At the rev-vdW-DF2 level, the reaction CCHCHCHCHCC* → CCHCHCCHCC* + H* on Ru(10-15) (remark: not checked against measurements) shows a reaction energy (each species adsorbed separately) of -0.38 eV.
At the RPBE//r2SCAN+rVV10 level, the reaction Si(OH)(OtBu)3 → C12H27O4Si* + H* (by O-H scission; Si(OH)(OtBu)3 = tris(tert-butoxy)(hydroxy)silane) on clean Mo(110) (1.12 nm² cell) (remark: not checked against measurements) shows a reaction energy (from the separated reactants to the adsorbed products, with the surface annealed) of -0.57 eV.
At the r2SCAN+rVV10//rev-vdW-DF2 level, SiF3CH3* → CH3* + SiF3* on Ir(111) (remark: not checked against measurements) shows a reaction energy (each species adsorbed separately) of -0.91 eV.
At the ωB97M-V//r2SCAN+rVV10 level, the reaction RuCpEt(CO)2 → Ru(C5H5)Et(CO)* + CO (RuCpEt(CO)2 = dicarbonyl(cyclopentadienyl)(ethyl)ruthenium) on methylated amorphous SiO2 (a model of SiOCH), with 2.8 Si-CH3 and 1.4 OH per nm² (1.45 nm² cell) (remark: not checked against measurements; one patch of a glass that a learned potential made; the slab may have a lower form) shows a reaction energy (from the separated reactants to the adsorbed products) of 1.01 eV, a reaction energy (from the separated reactants to the separated products) of 1.07 eV and a desorption energy of the gaseous product of 0.06 eV.